First-principles data

formula  space group  theory  result  lab value
Ba2AlTaO6  Fm-3m  HSE06 hybrid DFT  calculated Eg^dir 5.18 eV; calculated band gap with SOC 5.08 eV  -
orthorhombic BaSc₂Te₄  Pnma, orthorhombic  HSE06 hybrid DFT  calculated Eg^dir 1.10 eV  -
Ca2GaAl3O8  Pm  HSE06 hybrid DFT  calculated Eg^dir 6.21 eV  -
tetragonal ScO(NO₃)  I4/m, tetragonal  HSE06 hybrid DFT  calculated Eg^dir 4.98 eV  -
Be2CdGe5As2Te2  P-4m2  HSE06 hybrid DFT  calculated Eg^dir 0.86 eV  -
kullerudite (nickel diselenide)  -  HSE06 hybrid DFT  calculated Eg^dir 1.60 eV; calculated band gap with SOC 1.22 eV  -
Li2Mo3Te4  P-1  HSE06 hybrid DFT  calculated Eg^dir 1.53 eV; calculated band gap with SOC 1.36 eV  -
calcite-type AlBO3  R-3c  HSEsol  calculated Eg^dir 8.02 eV; D_calc 3.68 g/cc; formation energy ΔEcp relative to the most competing phases 6 meV atom⁻¹  -
Sc4Hf4Ge7Se21  P3  r2SCAN+D4  calculated Eg^dir 0.60 eV  -
hexagonal indium nitride  P6₃mc, hexagonal  HSE06 hybrid DFT  calculated Eg^dir 0.53 eV; calculated band gap with SOC 0.52 eV  InN (phase not stated): band gap = 0.7 eV (typical value); InN (wurtzite, P63mc): band gap = 0.69 eV (0 K)
rhombohedral NaBa₇Bi₃Te₃  R3, rhombohedral  HSE06 hybrid DFT  calculated Eg^dir 1.51 eV; calculated band gap with SOC 1.03 eV  -
rhombohedral Ge₄Te₃S  R3m, rhombohedral  HSE06 hybrid DFT  calculated Eg^dir 0.49 eV  -
monoclinic CdF₂·H₂O  P2₁, monoclinic  HSE06 hybrid DFT  calculated Eg^dir 5.66 eV; calculated band gap with SOC 5.65 eV  -
monoclinic KLa₂AgTe₄  P2₁/c, monoclinic  HSE06 hybrid DFT  calculated Eg^dir 2.04 eV; calculated band gap with SOC 1.71 eV  -
monoclinic Cs₆Zn₂O₅  Cm, monoclinic  HSE06 hybrid DFT  calculated Eg^dir 3.34 eV; calculated band gap with SOC 3.14 eV  -
antiperovskite rubidium auride oxide  Pm3̄m, cubic  HSE06 hybrid DFT  calculated Eg^dir 1.08 eV; calculated band gap with SOC 0.94 eV  -